Computed values

compound, space group, system, experiment, functional, Debye temperature from elastic constants [K]
HfMo5, Cmmm, -, -, GGA-PBEsol, 406.0
ScIn2Ga2N5, Imm2, -, -, r²SCAN, 464.1
Ni7Ga3, C2/m, -, -, GGA-PBEsol, 431.4
PtPdZnGa, P4mm, at the lattice parameters of PtPdAgGa, -, r²SCAN, 235.3
Mo4CrW5Co2, C2/m, -, -, r²SCAN, 342.2
BaSrZnLaTe4, P2/m, -, -, r²SCAN, 171.5
YMgAsO, P4/nmm, -, -, GGA-PBEsol, 353.0
Pt2GaSn, Fdd2, -, -, r²SCAN, 225.5
Mg3ZnSe2Te2, Pmm2, -, -, GGA-PBEsol, 212.4
Mg2Hg3Te5, I-4m2, -, -, GGA-PBEsol, 147.5
ScTaFeGe2, C2/m, -, -, r²SCAN, 412.4
Ba4CuPdSi6, Fmm2, -, -, GGA-PBEsol, 299.1
Zn3PbHg2S6, P1, -, -, HSE, 196.6
Cu2AuIn, P4/mmm, -, -, r²SCAN, 238.3
HgZnSSe, P63mc, -, -, GGA-PBEsol, 206.4
TiMoPd4, C2/m, -, -, r²SCAN, 382.3
ScAs, P63/mmc, -, -, GGA-PBEsol, 416.4
CrVO4-type AlPO4, -, -, "AlPO4 (α-quartz type, P3121): Debye temperature = 492.5 K (298 K, from elastic constants, ultrasonic pulse)", GGA-PBEsol, 810.0
CaTiN2, Pmmn, -, -, r²SCAN, 568.4
PbCdSe2, Pmmn, at the lattice parameters of PbZnSe2, -, r²SCAN+rVV10, 176.9
CaCu2In, R-3m, -, -, r²SCAN, 264.6
NaNbO2, P-6m2, -, -, HISS+SOC, 601.4
Y2Ni3, Cmce, at the lattice parameters of Sc2Ni3, -, GGA-PBEsol, 330.5
HfTe3Se, Ama2, -, -, GGA-PBEsol, 198.1
HgGeTe, P3m1, -, -, r²SCAN+rVV10, 142.4
Rb2PdF3Cl, Amm2, at the lattice parameters of K2PdF3Cl, -, r²SCAN, 231.7
CaCuBi, Pnma, -, -, PET-OMat-S (machine-learned potential), 204.8
Cu2CdSiTe4, Aem2, -, -, r²SCAN, 199.2
Al2Te3, Imm2, at the lattice parameters of Ga2Te3, -, r²SCAN, 205.6
Li2Lu2Pd2PbSi, R3m, -, -, r²SCAN, 270.9
NaBiTi2O6, C2/c, -, -, HISS, 290.9
CuNi, Pmma, -, -, r²SCAN, 409.9